Simulation summary

Na<sub>3</sub>Sc<sub>2</sub>InS<sub>6</sub> (space group C2/m) by r2SCAN => m<sub>e</sub>* 0.80 m_e
RbKCu<sub>4</sub>P<sub>2</sub> (space group I-4m2) by r²SCAN+rVV10 => m<sub>e</sub>* 0.24 m_e
BiCr2SbO8 (space group Cmmm) by r²SCAN+U => m<sub>e</sub>* 0.68 m_e
Sr(OH)F (space group Pmn21) by r2SCAN => m<sub>e</sub>* 0.51 m_e
C<sub>18</sub>H<sub>24</sub>I<sub>2</sub> (space group P-1) by r²SCAN+rVV10 => m<sub>e</sub>* 2.80 m_e
SrGd2O4 (space group Fd-3m) by r2SCAN => m<sub>e</sub>* 0.48 m_e
Na<sub>3</sub>In<sub>3</sub>GeO<sub>8</sub> (space group R-3m) by r2SCAN => m<sub>e</sub>* 0.33 m_e
Li<sub>2</sub>PuMo<sub>2</sub>O<sub>10</sub> (space group P-1) by r2SCAN => m<sub>e</sub>* 23.00 m_e
BaSi(PO4)2 (space group R-3m) by r2SCAN => m<sub>e</sub>* 0.70 m_e
CdGe<sub>2</sub>Br<sub>6</sub> (space group C2/m) by r²SCAN+rVV10 => m<sub>e</sub>* 0.48 m_e
V(SH)S (space group P2<sub>1</sub>/m) by r²SCAN+rVV10 => m<sub>e</sub>* 4.10 m_e
NH4HCO3 (space group Pccn) by r²SCAN+rVV10 => m<sub>e</sub>* 0.66 m_e
C<sub>8</sub>H<sub>6</sub>Cl<sub>2</sub>HgN<sub>4</sub> (space group P2/c) by r²SCAN+rVV10 => m<sub>e</sub>* 4.00 m_e
BaMgS<sub>2</sub> (space group Pnma) by r²SCAN+rVV10 => m<sub>e</sub>* 0.50 m_e
BaSe<sub>3</sub> (space group Pc) by r²SCAN+rVV10 => m<sub>e</sub>* 0.53 m_e
ZnPuO<sub>4</sub> (space group Pnc2) by r2SCAN => m<sub>e</sub>* 4.30 m_e